Formula & Space group & Case & Functional & Result \\
\hline
the transition state of the gas-phase ligand exchange Mo(N(CH3)2)4 + Si2H6 → MoH(N(CH3)2)3 + CH3N(CH3)SiH2SiH3 & - & triplet path, step 2 of 2 & ωB97X-V & interatomic distance R(Mo-N) for the bond cleaved during the reaction 2.16 angstrom; Mo-N Mayer bond order (bond broken by the reaction) 0.44; interatomic distance R(Si-H) for the bond cleaved during the reaction 1.63 angstrom; Si-H Mayer bond order (bond broken by the reaction) 0.59; molybdenum–hydrogen distance for the bond that the reaction forms 1.96 angstrom; Mayer bond order of the new Mo–H bond made by the reaction 0.32 \\
RhSi & Pnma & K migration by the vacancy mechanism, on Si's site, paired with a vacancy of Si, axes b < a < c & DFT-r2SCAN & Bader charge of K in the lowest-energy configuration 0.64 e; magnetic moment of the potassium atom in the minimum-energy configuration 0 μB; relaxation volume in the lowest-energy state 6.9 Å³; d_min(K-Rh) in the lowest-energy configuration 2.63 angstrom; d_min(K-Si) in the lowest-energy configuration 3.09 angstrom \\